Simulation summary

[GGA-PBEsol] Ru4RhNi (space group P3m1): computed E_g = 0.00 eV
[HSE06 hybrid DFT] CuIn2BiSe2 (space group I-4m2): computed E_g = 0.00 eV
[rev-vdW-DF2] trigonal TaSiAs (space group P3112): computed E_g = 0.00 eV
[DD-r2SCANH] tetragonal Zr2Pd2InAs (space group I-42d): computed E_g = 0.72 eV
[HSE06 hybrid DFT] triclinic Tl2GeSe3 (space group P-1), under biaxial strain of +1.5% in the (001) plane: computed E_g = 1.85 eV [experimental value: unstrained Tl2GeSe3 (triclinic, P-1): band gap = 1.7 eV]
[HSE06 hybrid DFT] tetragonal Ti4CrN5 (space group I4/mmm): computed E_g = 0.00 eV
[r2SCAN meta-GGA] monoclinic Sr2MgCd3Sb2Bi2 (space group Cm): computed E_g = 0.36 eV
[GGA-PBEsol] monoclinic Mo5Ru3Ni2 (space group Cm): computed E_g = 0.00 eV
[PBEsol+SOC] hexagonal LaCuGe (space group P-6m2), using the UCuGe cell parameters: computed E_g = 0.00 eV
[HSE06 hybrid DFT] rhombohedral TlBiS2 (thallium bismuth sulfide) (space group R3m): computed E_g = 1.24 eV [experimental value: TlBiS2 (R-3m): band gap = 0.4 eV]
[optPBE-vdW] SrAg2SnS3Se (space group P1), -1.5% uniaxial strain along [010] (remark: doubtful: the gap is so narrow that the bands may be crossed or inverted): computed E_g = 0.10 eV
[HSE06+D3(BJ)] trigonal In2Ga2SSe5 (space group P-3m1) (remark: doubtful): computed E_g = 0.40 eV
[GGA-PBEsol] monoclinic CuNb13O33 (space group C2/m), under biaxial strain of +3% in the (100) plane: computed E_g = 0.78 eV
[vdW-DF-cx] trigonal Rb2KNb3O9 (space group P3m1), at 3 GPa: computed E_g = 2.42 eV
[GGA-PBEsol] rhombohedral Ga3Al2P4Sb (space group R3m), -2.25% biaxial (11-20) strain at constant perpendicular cell length: computed E_g = 0.00 eV
[LC-ωPBE] Au2HPSe4 (space group P1): computed E_g = 7.17 eV
[HSE06 hybrid DFT] AlN (aluminum nitride), shear strain of +3% between the [1-100] and [11-20] directions: computed E_g = 5.61 eV [experimental value: unstrained AlN (P63mc): band gap = 5.9 eV]
[HSE06 hybrid DFT] tetragonal Sn6Ge2TeSe7 (space group I4/mmm): computed E_g = 0.00 eV
[HSEsol] trigonal Au3Cu2 (space group P-3m1): computed E_g = 0.00 eV
[OFR2] tetragonal UPt2In (space group I4/mmm), under biaxial strain of +1% in the (001) plane: computed E_g = 0.00 eV
[r2SCAN meta-GGA] Ba2SrZr2HfO9 (space group P-3m1): computed E_g = 3.87 eV
[r2SCAN meta-GGA] HfVW2N2 (space group Amm2): computed E_g = 0.00 eV
[DFT-LDA] tetragonal La2PdPtGa4Al8 (space group I4/mmm): computed E_g = 0.00 eV
[PBEsol+SOC] cubic Ru11Si5 (space group Pm-3m): computed E_g = 0.00 eV
[HSE06 hybrid DFT] Ta5Mn4Ni (space group P4/mmm): computed E_g = 0.00 eV
[DFT-LDA] monoclinic PbMoSe3Te (space group Pm): computed E_g = 0.00 eV
[HSE06 hybrid DFT] tetragonal Ba5Hf4O13 (space group I4/mmm): computed E_g = 5.14 eV
[HSE06 hybrid DFT] trigonal CoAu2In2 (space group P3m1): computed E_g = 0.00 eV
[HSE06+D3(BJ)] hexagonal Ti3Se4Te2 (space group P-6m2): computed E_g = 0.00 eV
[GGA-PBEsol] monoclinic In2Ga3P5 (space group Cm): computed E_g = 1.11 eV [experimental value: Ga0.6In0.4P (alloy, F-43m): optical gap = 1.85 eV (continuous film 3-3.5 nm thick on GaP(111), made by In ion implantation and annealing, optical absorption edge extrapolation)]
[HSE06 hybrid DFT] orthorhombic BaLaAlO4 (space group Imma): computed E_g = 3.51 eV
[GGA-PBEsol] Bi-IV (space group Cmce), -2.25% biaxial strain in the (010) plane, other dimensions held: computed E_g = 0.00 eV [experimental value: Bi (phase not stated): band gap = 0.8 eV (monolayer, planar honeycomb bonded to SiC(0001), topologically nontrivial gap)]